Simulation summary

L12 Co3V, rhodium at the cobalt position (Rh_Co), 1 of 24 replaced; PBEsol; substitutional energy: 0.0 eV
ZnCa2SrO4 in Cmcm, aluminum at the zinc position (Al_Zn), 1 of 4 replaced; optPBE-vdW (remark: doubtful: it includes the strain energy of another functional's geometry); substitutional energy: -1.8 eV
AuRb2Cl in R-3m, sulfur at the chlorine position (S_Cl), 1 of 7 replaced; LDA; substitutional energy: 3.5 eV
L12 TiPt3 in Pm-3m, Li substituting for Pt, 1 in 24; r2SCAN+rVV10; substitutional energy: 0.6 eV
CdHg2ZnS4 in No. 121, Zn-site B, 1 in 4; SG4; substitutional energy: 2.0 eV
ScCaS2 in R-3m, cadmium at the calcium position (Cd_Ca), 1 of 7 replaced; TPSS (remark: doubtful: it includes the strain energy of another functional's geometry); substitutional energy: 3.7 eV
In4CdP4S in R3m, germanium at the indium position (Ge_In) (site 4 of 4), 1 of 16 replaced; MACE-MPA-0 (machine-learned potential); substitutional energy: 0.9 eV
PuS in Fm-3m, nitrogen at the sulfur position (N_S), 1 of 16 replaced; PET-OMat-S (machine-learned potential); substitutional energy: 1.6 eV